Computed values

trigonal Ga2B4As3Bi3 (P3m1, #156) (on the lattice of Ga2B4As3Sb3) was studied in DFT-HSE06, where its calculated smallest direct gap equals 0.419 eV.
Within HSE06+D3(BJ), trigonal HfSn2S5Se (P3m1, #156) is found to have a calculated smallest direct gap of 1.989 eV and a hole mass (harmonic mean over directions) of 0.578 m_e.